{"compound": "a-In-Ga-O (In:Ga = 2:1) containing an H_i defect", "system": "180-atom sample no. 4", "method": "r2SCAN + transition-state theory", "remark": "a learned potential made the glass; not checked against measurements", "ratio of proton to deuteron diffusivity at 400 °C": 1.6}
{"compound": "interstitial H in amorphous In-Ga oxide (In:Ga = 1:1)", "system": "180-atom sample no. 4", "method": "r2SCAN + transition-state theory", "remark": "a learned potential made the glass; not checked against measurements", "ratio of proton to deuteron diffusivity at 100 °C": 3.3, "ratio of proton to deuteron diffusivity at 300 °C": 1.9}
{"compound": "a-In-W-O (In:W = 14:1) containing an H_i defect", "system": "156-atom sample no. 5", "method": "r2SCAN + transition-state theory", "remark": "a learned potential made the glass; not checked against measurements", "ratio of proton to deuteron diffusivity at 100 °C": 1.6, "ratio of proton to deuteron diffusivity at 200 °C": 1.5, "ratio of proton to deuteron diffusivity at 300 °C": 1.4, "ratio of proton to deuteron diffusivity at 400 °C": 1.4}